First-principles data

second intermediate in the aqueous cleavage of the Si-O bond of Si-OH at a corner of the cage Si4O6, whose other corners bear H (a cluster model of SiO2) by water (helped by H3PO4), 3 further explicit waters, etchant at 1 mol/L, associative path; at this point: adduct | B3LYP-D4/C-PCM (remark: a structure keeps a stray imaginary mode) | Si-O distance (bond to the leaving group): 1.662 Å
1st intermediate of aq. Si-O cleavage by H$_3$PO$_4$ (Si(OH)F$_2$-OSiH$_3$, cluster model for SiO$_2$), 4 further explicit waters, etchant at 1 mol/L, associative path; at this point: adduct | B3LYP-D4/C-PCM | Si-O distance (bond to the leaving group): 1.644 Å
Ta(CH$_3$O)$_4$Cl···SiH$_2$ClOCH$_3$ product complex formed by gas-phase ligand exchange between Ta(CH$_3$O)$_5$ and SiH$_2$Cl$_2$, singlet state | ωB97X-D3(BJ) | Si-O distance (bond that the reaction forms): 1.73 Å | Si-O Mayer bond order (bond that the reaction forms): 0.79
third transition state in the aqueous cleavage of the Si-O bond of Si(C6H5)(OH)2-OSiH3 (a cluster model of a low-k film or a silane's monolayer) by water (helped by H3PO4), 3 further explicit waters, etchant at 1 mol/L, associative path; at this point: Si-O breaks and H transfer | B3LYP-D4/C-PCM | Si-O distance (bond to the leaving group): 1.949 Å | magnitude of the imaginary frequency: 642 cm-1
first transition state in the aqueous cleavage of the Si-O bond of Si(NH2)(OH)2-OSiH3 (a cluster model of silicon oxynitride) by F⁻ with NH4⁺, 3 further explicit waters, etchant at 1 mol/L, its parts already together, associative path; at this point: Si-F forms | B3LYP-D4/C-PCM | Si-O distance (bond to the leaving group): 1.670 Å | magnitude of the imaginary frequency: 140 cm-1 | Si-F distance (forming bond): 2.234 Å | angle between the forming bond and the bond to the leaving group: 178 degrees
gas-phase SiH$_3$OCH$_3$···AlH$_3$ adduct formed prior to ligand exchange to SiH$_4$ and AlH$_2$(CH$_3$O), singlet state | ωB97X-D3(BJ) | Si-O distance (bond that the reaction breaks): 1.70 Å | Si-O Mayer bond order (bond that the reaction breaks): 0.88 | Al-H distance (bond that the reaction breaks): 1.61 Å | Al-H Mayer bond order (bond that the reaction breaks): 0.89 | Si-H distance (bond that the reaction forms): 2.75 Å | Si-H Mayer bond order (bond that the reaction forms): 0.07
the second transition state in the aqueous cleavage of the Si-O bond of Si(OH)3-OH by H3PO4, no further explicit waters, etchant at 1 mol/L, associative path; at this point: Si-O breaks | B3LYP-D4/C-PCM | Si-O distance (bond to the leaving group): 2.657 Å | magnitude of the imaginary frequency: 56 cm-1
third transition state in the aqueous cleavage of the Si-O bond of Si(CH2Cl)(CH3)2-OSiH3 (a cluster model of a silylated oxide or low-k film) by water, 3 further explicit waters, in pure water, associative path; at this point: Si-O breaks and 2 H transfers | B3LYP-D4/C-PCM | Si-O distance (bond to the leaving group): 2.081 Å | magnitude of the imaginary frequency: 737 cm-1
first transition state in the aqueous cleavage of the Si-O bond of Si(OH)3-OH by OH⁻, 2 further explicit waters, etchant at 1 mol/L, associative path; at this point: Si-O forms | B3LYP-D4/C-PCM | Si-O distance (bond to the leaving group): 1.651 Å | magnitude of the imaginary frequency: 202 cm-1 | Si-O distance (forming bond): 2.354 Å | angle between the forming bond and the bond to the leaving group: 83 degrees
intermediate in the aqueous cleavage of the Si-O bond of Si(OH)2-O in the ring Si(OH)2O(SiH2O)3 (a cluster model of SiO2) by H2F3⁻, 3 further explicit waters, etchant at 1 mol/L, associative path; at this point: adduct | B3LYP-D4/C-PCM | Si-O distance (bond to the leaving group): 1.792 Å | Si-F distance (new bond): 1.707 Å | angle between the new bond and the bond to the leaving group: 176 degrees
first transition state in the aqueous cleavage of the Si-O bond of Si(NH2)(OH)2-OSiH3 (a cluster model of silicon oxynitride) by H2F3⁻, 3 further explicit waters, etchant at 1 mol/L, associative path; at this point: Si-F forms | B3LYP-D4/C-PCM | Si-O distance (bond to the leaving group): 1.620 Å | magnitude of the imaginary frequency: 111 cm-1 | Si-F distance (forming bond): 2.479 Å | angle between the forming bond and the bond to the leaving group: 78 degrees
TS1 for OH⁻ cleavage of the Si-O bond in Si(CH$_3$)(OH)$_2$-OSiH$_3$, a cluster model of low-k organosilicate glass, in water, no further explicit waters, etchant at 1 mol/L, associative path; at this point: Si-O forms | B3LYP-D4/C-PCM | Si-O distance (bond to the leaving group): 1.684 Å | magnitude of the imaginary frequency: 183 cm-1 | Si-O distance (forming bond): 2.408 Å | angle between the forming bond and the bond to the leaving group: 171 degrees
the third intermediate in the aqueous cleavage of the Si-O bond of SiF3-OSi(OH)3 (a cluster model of SiO2) by OH⁻, 4 further explicit waters, etchant at 1 mol/L, associative path; at this point: adduct | B3LYP-D4/C-PCM | Si-O distance (bond to the leaving group): 1.711 Å
the third intermediate in the aqueous cleavage of the Si-O bond of SiF3-OSiH3 (a cluster model of SiO2) by HF2⁻, 6 further explicit waters, etchant at 1 mol/L, associative path; at this point: adduct | B3LYP-D4/C-PCM | Si-O distance (bond to the leaving group): 1.870 Å
second transition state in the aqueous cleavage of the Si-O bond of SiF3-OHf(OH)3 (a cluster model of a silicate of Hf) by HF, 3 further explicit waters, etchant at 1 mol/L, associative path; at this point: 2 H transfers | B3LYP-D4/C-PCM | Si-O distance (bond to the leaving group): 1.648 Å | magnitude of the imaginary frequency: 559 cm-1